DFT results

When an O vacancy with added NH near the interface of amorphous HfO2 on amorphous In2O3 (0.0 Å into the amorphous HfO2 from interface 1) is calculated with HSE (remark: one site in one model; one charge is only metastable; the glass itself may hold the carrier; the passivant doesn't stay bonded at the defect; the defect moves or rebonds away from this site; a nearby site is lower; a lower state of another sort isn't counted; includes a wider rearrangement of the stack; its depth differs with its charge; this method missed its lab check), the transition level above valence band of amorphous In2O3 (+5/+4) is 2.34 eV.